Calculated properties

formula, case, method, remark, reaction energy from the separated reactants to the adsorbed products [eV]
a-Si3N4 with an areal density of 4.3 per nm² for NH2 and 4.3 per nm² for NH, "reaction N-H* + Hf(NMe2)4 → N-Hf(NMe2)3* + HNMe2 (Hf(NMe2)4 = tetrakis(dimethylamido)hafnium) at a full inhibitor layer of (3-aminopropyl)triethoxysilane (bound by APTES → SiC9H22NO3* + H*; 1.7 per nm²), cell footprint 1.16 nm²", r²SCAN+rVV10, not checked against measurements; its edge-sharing tetrahedra may be unusually reactive; one patch of a glass that a learned potential made; the reference layer relaxed to a lower form; the slab has a lower form, -1.23